Computed values

* Mo3AlGa2Sb3 (Fmm2), -1.6% biaxial strain in the (100) plane: r2SCAN meta-GGA atomic volume 16.7 A^3/atom
* MgLaPd2 (R-3m): DFT-LDA atomic volume 20.4 A^3/atom